DFT results

Q: What does r2SCAN give for MgIn2Se4 (P-1)?
A: The static relative permittivity is 9.4.